formula	space group	system	functional	near-Fermi-level density of states (DOS, window half-width ≈ 0.4 eV) [states/eV per atom]
4H(b)-TaSe2	-	Y_Ta defect (site 2 of 2), site fraction 1/12	DFT-r2SCAN	0.509
MgNbZn2	P4/mmm	-	DFT-PBEsol	0.350